Computed values

one Pd atom filling a single Ti vacancy 4.0 Å beneath the Al-terminated (110) facet of Al₃Ti / rev-vdW-DF2 (remark: this method missed its lab check on pure metals) / substitution energy E_sub (Pd on the Ti site, elemental solid reference states): -0.09 eV
monoclinic HfO₂, Ca_Hf-V_O, minimum-energy configuration at every charge state / DFT-HSE06 (remark: not checked against measurements) / Ω_rel for q = -2 with E_F at the valence-band maximum: 6.1 Å³ / relaxation volume ΔV_rel of the -2 charge state, Fermi energy at the conduction band edge: 6.0 Å³ / ∂E^f/∂ε_biax, (001) plane, tensile ε > 0, q = -2, E_F = VBM: -183 meV/% / dE_f/dε (uniaxial stress ∥ [100], tensile ε > 0, q = -2, E_F = E_VBM): -108 meV/%
low quartz (O₂Si), Ga_Si-Mg_Si, charge 0, spin 1/2, about C1 symmetry, nucleus: Ga with 4 O at 1.74 to 2.21 Å, part of the defect, 3.55 Å from the atom with the most spin / r2SCAN on HSE06 geometries / C_Q(⁶⁹Ga): 70.3 MHz / spin density integrated over the atom's Voronoi cell: 0.000 electrons
the transition state of the gas-phase ligand exchange SnCl2 + SiH2I2 → SnClI + SiH2ClI, singlet path / ωB97X-D3(BJ) / Si···Cl separation in the nascent bond: 2.32 Å / Mayer bond index for the forming Si-Cl bond: 0.68